Within DFT-r2SCAN, Ag2CrO2 (silver chromium oxide) [P-3m1, trigonal] is found to have an average DOS within approximately ±0.2 eV of the Fermi level of 0.353 states/eV per atom, a spin polarization near EF of 84.77 % and a maximum local spin moment of 2.444 μB.